DFT results

| compound | case | functional | remark | relative lowering of the 300 K lattice thermal conductivity [%] | excess thermal resistivity at room temperature [m K/kW] |
|---|---|---|---|---|---|
| rock salt MgO | Mg-site As, uncharged, spin moment 1 μB per defect, 1e20 defects per cm³ | r2SCAN + T-matrix and Boltzmann transport | this method missed its lab check; leaves out scattering by the defect's spin or reorientation | 34 | 9.6 |